{"compound": "hexagonal Ru2CoNi", "space_group": "P-6m2", "method": "LDA", "magnetic moment per atom [Bohr magnetons per atom]": 0.16}